We ran PBEsol on γ-nickel (at 12 GPa) and found that its lattice parameter a is 3.409 Å, its density is 9.838 g/cm^3, its average nearest-neighbour interatomic distance is 2.411 Å, its minimum distance from Ni to its nearest neighbors is 2.411 Å, its maximum first-shell Ni–neighbour separation r_max is 2.411 Å and its ΔV/V is -4.562 %. In experiments on Ni (fcc, Fm-3m) at ambient pressure, a = 3.524 Å and the density is 8.9 g/cm³ (298 K).
We ran rev-vdW-DF2 on ordered Sn₂.₅Ge₀.₅C₂ in R3m, #160 and found that its volume per atom is 18 Å³ per atom.
We ran WC on YIn₂N₃ in Immm, #71 (remark: doubtful: the gap is so narrow that the bands may be inverted) and found that its me* is 0.07 mₑ.
We ran rev-vdW-DF2 on PtPdSe₂S₂ in P2₁, #4 and found that its bulk modulus B is 46 GPa.
We ran PBE+U on VMn6SbO12 in C2/m and found that its net magnetization is 1.3 μ_B/atom.
When ordered HgSe₀.₄Te₀.₆ in Cm, #8 is calculated with Stillinger-Weber (force field), the bulk modulus B is 45 GPa.
When rutile titanium(IV) oxide (-1% biaxial strain in the (001) plane) is calculated with r2SCAN, the calculated lowest direct band-gap energy E_dir is 2.215 eV. As measured, unstrained TiO2 (rutile, P42/mnm) has a smallest direct gap of 3.2 eV.
We ran SCAN on ordered RuGe₀.₂₅Si₀.₇₅ in R3, #146 (+1.5% uniaxial strain along [0001]) and found that its calculated lowest direct band-gap energy E_dir is 0.354 eV.
We ran r2SCAN on KMnH3 in Pm-3m and found that its net magnetization is 0.0 μ_B/atom.
We ran PBEsol on Ba2SrTi3O9 in Cmm2 (-3.6% biaxial strain in the (010) plane) and found that its calculated lowest direct band-gap energy E_dir is 1.677 eV.
When K₂PbPBr in Cmmm, #65 is calculated with LDA (remark: without LO-TO splitting), the highest Γ-point phonon frequency is 266 cm-1.
We ran PBE on beta-elemental tin and found that its DOS within ~0.2 eV of EF is 0.505 states/eV per atom, its avg. Fermi velocity vF is 12.35 10⁵ m/s, its ħω_p (directional average) is 8.881 eV, its basal-plane Drude plasma energy ħω_p is 9.216 eV, its Drude plasma frequency for light polarized along c is 8.170 eV and its direction-averaged ρλ is 8.420 10⁻¹⁶ Ω m².
When BeCd₂PbSe₄ in Pmm2, #25 is calculated with LDA (remark: doubtful: it includes the strain energy of another functional's geometry), the E_f is -0.5 eV/atom.
We ran PBE on InNiO₃ in P4mm, #99 (remark: not the ground state) and found that its volume per atom is 12 Å³ per atom.
We ran r2SCAN on zinc-blende beryllium monosulfide (-0.75% uniaxial strain along [001]) and found that its density is 2.366 g/cm^3, its average nearest-neighbour interatomic distance is 2.108 Å, its minimum distance from Be to its nearest neighbors is 2.108 Å, its maximum first-shell Be–neighbour separation r_max is 2.108 Å and its mean ε_trans is 0.215 %. In experiments on unstrained BeS (cubic, F-43m), the density is 2.36 g/cm³ (298 K).
We ran r2SCAN on YScAl4N6 in Cm and found that its density is 3.764 g/cm^3, its average nearest-neighbour interatomic distance is 1.933 Å, its lattice parameter a is 5.697 Å, its b-axis length is 9.967 Å, its c lattice constant is 5.063 Å and its angle β between the conventional lattice vectors a and c is 90.11 deg.
We ran PW91 on cubic SrVO₃ in Pm-3m, #221 and found that its DOS within ~0.2 eV of EF is 0.317 states/eV per atom and its maximum spin magnetic moment on a single atom is 0.000 μB.
We ran TPSS on Hg₂PBr in P3m1, #156 (on the lattice of Hg2AsBr) and found that its DOS within ~0.2 eV of EF is 0.289 states/eV per atom and its avg. Fermi velocity vF is 5.781 10⁵ m/s.
We ran PBEsol on Ta2Si in I4/mcm (+3% biaxial strain in the (100) plane) and found that its c lattice constant is 5.189 Å, its density is 13.20 g/cm^3, its average nearest-neighbour interatomic distance is 2.621 Å, its minimum distance from Si to its nearest neighbors is 2.594 Å, its maximum first-shell Si–neighbour separation r_max is 2.652 Å and its lattice strain perpendicular to the (100) planes is -2.645 %. When unstrained Ta2Si (CuAl2 type, I4/mcm) is measured, a = 6.157, c = 5.04 Å. When unstrained Ta2Si (tetragonal, I4/mcm) is measured, the density is 13.54 g/cm³ (X-ray density).
When GeTiO₄ in P-4m2, #115 is calculated with rigid-ion Morse (force field) (remark: doubtful: it relaxed to a cell whose proportions differ from the given one's by over 8%), the volume per atom is 11 Å³ per atom.
We ran PBE on WSi in P-6m2, #187 and found that its (ρλ)_ab is 21.59 10⁻¹⁶ Ω m² and its bulk resistivity × MFP, c direction is 13.91 10⁻¹⁶ Ω m².
When a 2D form of TiTe₂ (titanium(IV) telluride) is calculated with HSE06 (remark: doubtful: this k-mesh is coarse for a metal), the vacuum work function is 4.8 eV.
We ran PET-OMat-S (machine-learned potential) on hexagonal cupric selenide (+2.4% uniaxial strain along [0001], other dimensions held) and found that its energy difference ΔE with respect to the unstrained lattice is 4.103 meV per atom and its uniaxial normal stress (compression negative) is 2.632 GPa.
When ilmenite CoMnO₃ (+1.5% uniaxial strain along [0001]) is calculated with PBEsol, the net magnetization is 0.0 μ_B/atom. Experimentally, unstrained CoMnO3 (ilmenite, R-3) has a saturation moment per atom of 0.14 μB (approximate, per formula unit).